Calculated properties

We ran GGA-PBE on BaAs (Pnma) and found that its net moment is 0.00 μB per atom.